First-principles data

1. ordered Sn0.5Ge0.5C7 (P-4m2, #115), -1% biaxial strain in the (001) plane: LDA energy difference ΔE with respect to the unstrained lattice 3.475 meV atom⁻¹, average in-plane stress (tensile positive) -7.749 GPa
2. KLiNb2O6 (R3m, #160), +1.6% biaxial strain in the (0001) plane, other dimensions held: PBE energy difference ΔE with respect to the unstrained lattice 3.241 meV atom⁻¹, average in-plane stress (tensile positive) 1.833 GPa
3. ordered Cd0.5Zn0.5Te (P3m1, #156), +1.5% biaxial strain in the (0001) plane: bond-order (force field) energy difference ΔE with respect to the unstrained lattice 3.951 meV atom⁻¹, average in-plane stress (tensile positive) 1.304 GPa
4. O11Pb9Ti (P4, #75), -1.5% biaxial strain in the (001) plane: PET-OMat-S+D3(BJ) (machine-learned potential) energy difference ΔE with respect to the unstrained lattice 2.251 meV atom⁻¹, average in-plane stress (tensile positive) -1.484 GPa
5. Al7PAs6 (Imm2), -0.5% biaxial strain in the (001) plane: GFN1-xTB (tight binding) energy difference ΔE with respect to the unstrained lattice 0.287 meV atom⁻¹, average in-plane stress (tensile positive) -0.421 GPa
6. LuO8ScTa2 (P2, #3), -0.75% biaxial strain in the (001) plane: PBE energy difference ΔE with respect to the unstrained lattice 1.164 meV atom⁻¹, average in-plane stress (tensile positive) -2.130 GPa
7. B2MgO6Ti (R-3, #148), -0.8% biaxial strain in the (11-20) plane: SevenNet-0 (machine-learned potential) energy difference ΔE with respect to the unstrained lattice 0.973 meV atom⁻¹, average in-plane stress (tensile positive) -2.116 GPa
8. beta-quartz O2Si, +1% uniaxial strain along [0001]: PBE energy difference ΔE with respect to the unstrained lattice 0.428 meV atom⁻¹, σ_uniaxial (tensile > 0) 1.010 GPa
9. Hf2CN (P4/mmm), -2.4% biaxial strain in the (001) plane, other dimensions held: PET-MAD-S 1.6 (machine-learned potential) energy difference ΔE with respect to the unstrained lattice 29.27 meV atom⁻¹, average in-plane stress (tensile positive) -18.05 GPa
10. Al2S3 (R-3c), +1.5% biaxial strain in the (0001) plane: PBE energy difference ΔE with respect to the unstrained lattice 4.924 meV atom⁻¹, average in-plane stress (tensile positive) 2.990 GPa
11. ordered AlAs0.5Sb0.5 (R3m, #160), -1.5% uniaxial strain along [0001]: MACE-MPA-0 (machine-learned potential) energy difference ΔE with respect to the unstrained lattice 1.763 meV atom⁻¹, σ_uniaxial (tensile > 0) -1.431 GPa
12. BaO6SrTi2 (R3m, #160), -1% biaxial strain in the (0001) plane: PBE energy difference ΔE with respect to the unstrained lattice 2.664 meV atom⁻¹, average in-plane stress (tensile positive) -3.222 GPa